Formula, Symmetry, Case, Functional, Work function [eV]
alpha-tungsten monoboride(101) surface, -, terminated by a half-occupied layer of B over W and B, r²SCAN, 4.5
HoCuSi(10-10) surface, P63/mmc, terminated by 2 Ho over CuSi, r²SCAN, 2.7
vasilite (Pd16S7), -, "(110)-oriented surface, terminated by a half-occupied layer of Pd over Pd", r²SCAN, 5.2
Y8SiSe4S3(0001) surface, R-3m, terminated by 4 Y over SiS3, r²SCAN, 3.7
Sc2CoAl8(001) surface, P4/mmm, terminated by 2 Al over Co, r²SCAN, 4.0
RhIn2(100) surface, P4/mmm, terminated by In over RhIn, r²SCAN, 4.3
LaPtSi2(010) surface, Cmcm, terminated by a half-occupied layer of La over Si, r²SCAN, 2.4
CePdIn4(010) surface, Cmcm, terminated by In over Ce, r²SCAN, 4.0